At the r2SCAN+rVV10 level, Li4TiS4 (space group I-4) shows a density of 1.90 g/cm3, an E_hull (compound itself excluded from the hull) of 99 meV atom⁻¹ and an E_coh per atom of 4.08 eV per atom.